Calculated properties

Crystal & Symmetry & System & Theory & Remark & Result \\
\hline
tetragonal LaNi$_2$In$_2$B & P4/mmm, tetragonal & - & HSE06 & - & lowest optical phonon at the zone centre (negative if imaginary) -32.45 cm⁻¹ \\
SiSe2 & I-42d & at 3 GPa & r2SCAN & - & lowest optical phonon at the zone centre (negative if imaginary) 82.88 cm⁻¹; mean lattice thermal conductivity at 300 K 7.269 W/(m K); lattice thermal conductivity across the c axis at 300 K 6.344 W/(m K); lattice thermal conductivity along the c axis at 300 K 9.118 W/(m K); mean lattice thermal conductivity at 300 K with a single isotope of each element 7.644 W/(m K) \\
trigonal ordered Sn$_{0.6}$Ge$_{0.4}$S$_2$ & P-3m1, trigonal & -0.8% biaxial strain in the (0001) plane & rVV10 & - & lowest optical phonon at the zone centre (negative if imaginary) 16.21 cm⁻¹ \\
orthorhombic Rb$_2$Li$_2$CaZnSe$_4$ & C222, orthorhombic & +2.25% shear strain between [010] and [001] & r2SCAN & - & lowest optical phonon at the zone centre (negative if imaginary) 44.92 cm⁻¹; mean electronic relative permittivity 4.022; long-wavelength refractive index (mean over directions) 2.005 \\
orthorhombic InAl$_3$P$_3$Sb & Pmm2, orthorhombic & +1.5% biaxial strain in the (001) plane & PBEsol & - & lowest optical phonon at the zone centre (negative if imaginary) 62.25 cm⁻¹ \\
Na3Ag3Sb2 & R-3m & - & HSE06 & - & lowest optical phonon at the zone centre (negative if imaginary) 40.99 cm⁻¹ \\
orthorhombic TaZrSi & Fmmm, orthorhombic & - & PBEsol & doubtful: it relaxed to a cell whose proportions differ from the given one's by over 8% & lowest optical phonon at the zone centre (negative if imaginary) 120.6 cm⁻¹; electron-phonon coupling constant λ 0.363; electrons' mean free path at 300 K 5.668 nm \\
tetragonal CsF$_2$ & I4/mmm, tetragonal & +1.8% shear strain between [110] and [001] & PET-OMAD-S (machine-learned potential) & - & lowest optical phonon at the zone centre (negative if imaginary) 115.4 cm⁻¹ \\
La2InN & P63/mmc & - & PBEsol & - & lowest optical phonon at the zone centre (negative if imaginary) 23.88 cm⁻¹ \\
hexagonal Mo$_2$P$_3$ & P-6m2, hexagonal & +0.75% biaxial strain in the (0001) plane & HSE06 & - & lowest optical phonon at the zone centre (negative if imaginary) 150.1 cm⁻¹ \\
orthorhombic BeMn$_2$O$_3$ & Imm2, orthorhombic & on the lattice of BeZn2O3 & r2SCAN & - & lowest optical phonon at the zone centre (negative if imaginary) 85.97 cm⁻¹ \\
cubic Nb$_6$IrSn & Pm-3, cubic & - & PBEsol & - & lowest optical phonon at the zone centre (negative if imaginary) 107.1 cm⁻¹ \\
hexagonal KYO$_2$ & P6$_3$/mmc, hexagonal & - & r2SCAN & - & lowest optical phonon at the zone centre (negative if imaginary) 53.59 cm⁻¹; mean electronic relative permittivity 3.342; long-wavelength refractive index (mean over directions) 1.828; birefringence (extraordinary less ordinary index) -0.133 \\
tetragonal YScGa$_2$N$_4$ & P4/mmm, tetragonal & on the lattice of YScIn2N4 & PET-OMat-S (machine-learned potential) & - & lowest optical phonon at the zone centre (negative if imaginary) -231.4 cm⁻¹ \\
orthorhombic PdAgO$_2$ & Pmmm, orthorhombic & +2% biaxial strain in the (001) plane, other dimensions held & PBEsol & - & lowest optical phonon at the zone centre (negative if imaginary) 116.1 cm⁻¹ \\
MgZn2Al2O6 & R3m & - & PBEsol & - & lowest optical phonon at the zone centre (negative if imaginary) 71.29 cm⁻¹; mean electronic relative permittivity 3.663; long-wavelength refractive index (mean over directions) 1.914; birefringence (extraordinary less ordinary index) 0.013 \\